According to r²SCAN+rVV10, a C atom (in a molecule with no bond to the surface; bonded to H and 2 C) of intact adsorbed 2,2,6,6-tetramethyl-3,5-heptanedione (enol) on surface-hydroxylated (0001) α-Al2O3 (areal density of bridging OH = 15.3 nm⁻²) (coverage = 0.73/nm2) has an internuclear distance of the carbon-hydrogen bond of 1.08 Å, a d_min(C–C) of 1.37 Å, an upper end of the C–C bond-length range of 1.43 Å and a height relative to the topmost heavy atom of the surface before adsorption of 3.8 Å.

At the r²SCAN+rVV10 level, a C atom (bonded to 3 H and C; one of 4 alike) of intact adsorbed Si(OEt)4 on unpassivated germanium (100) in the p(2×2) tilted-dimer structure (coverage = 0.78/nm2) shows an internuclear distance of the carbon-hydrogen bond of 1.09 Å, a bonded C–C distance of 1.51 Å and a height relative to the topmost heavy atom of the surface before adsorption of 2.3 Å.

At the r²SCAN+rVV10 level, a C atom (bonded to 3 H and C) of intact adsorbed EtSH on Si(111)-2×2 with adatoms plus rest atoms, clean (coverage = 0.65/nm2) (remark: the real surface's full reconstruction is left out; at best metastable, as a reacted form is lower) shows an internuclear distance of the carbon-hydrogen bond of 1.09 Å, a bonded C–C distance of 1.52 Å and a height relative to the topmost heavy atom of the surface before adsorption of 2.6 Å.